[r2SCAN] Si dangling bond (backed by three O) with added H near the interface of SiO2 on Si(001), distance from interface 1 into the amorphous SiO₂: 3.1 Å (remark: one site in one model; shallow levels aren't counted; a lower structure may be missing): thermodynamically stable charge state across the entire band gap of Si = 0.00 e
[TASK] oxygen vacancy (V_O) in the vicinity of the HfO₂/Si(001) interface, amorphous HfO₂ side, 5.3 Å from Si/HfO₂ interface 1 at the upper Si(001) face, site coordinated to 3 Hf (remark: one site in one model; shallow levels aren't counted; the defect moves or rebonds away from this site; a lower structure may be missing): thermodynamically stable charge state across the entire band gap of Si = 2 e
[r2SCAN] N dangling bond (backed by three Si) with added H near the interface of Si3N4 on Si(111), distance from interface 1 into the amorphous Si₃N₄: 5.1 Å (remark: one site in one model; shallow levels aren't counted; a lower structure may be missing): thermodynamically stable charge state across the entire band gap of Si = 0.00 e
[r2SCAN] Si₄O₅N₂/Si(001), Si dangling bond (backed by three Si, a model of the Pb1 centre) with added H near the interface, z = 1.1 Å into Si, with z = 0 at interface 2 (remark: one site in one model; shallow levels aren't counted; a lower structure may be missing): thermodynamically stable charge state across the entire band gap of Si = 0.00 e
[HISS] V_O near an interface of HfO₂/SiO₂/Si(001), 1.6 Å deep in amorphous HfO₂ from its first interface with SiO₂, interface 2, site bonded to 3 Hf (remark: one site in one model; shallow levels aren't counted; the defect moves or rebonds away from this site; a lower structure may be missing): thermodynamically stable charge state across the entire band gap of Si = 2 e